First-principles data

* MgO3Sn2, two-dimensional crystal: PBE+D3(BJ) ionization potential 4.91 eV
* S5TeW3, two-dimensional crystal, in-plane ε_xx = ε_yy = +1.5%: r²SCAN (remark: doubtful) ionization potential 5.22 eV
* PtS2, sheet, on the lattice of PtSe2: GGA-PBEsol ionization potential 6.22 eV
* In3SSe2, two-dimensional crystal: GGA-PBE (remark: doubtful) ionization potential 5.99 eV
* ordered In0.5Ga0.5S0.25Se0.75, two-dimensional crystal, in-plane ε_xx = ε_yy = +1.5%: GGA-PBEsol (remark: doubtful) ionization potential 5.90 eV
* AsSbSeTe2, two-dimensional crystal: GGA-PBE ionization potential 4.96 eV
* STeW, two-dimensional crystal: PBE0@PBE (remark: doubtful) ionization potential 4.90 eV
* CdCl6Ge, two-dimensional crystal: HSE06 ionization potential 8.68 eV
* TiBr2, sheet, +2.4% uniaxial strain along a shortest lattice vector: PBEsol+SOC ionization potential 4.36 eV
* Cl2Ni, two-dimensional crystal, using the ZnCl2 cell parameters: GGA-PBE ionization potential 6.91 eV
* InSbSeTe2, two-dimensional crystal: GGA-PBE ionization potential 5.04 eV
* GaS, two-dimensional crystal: HSEsol ionization potential 6.87 eV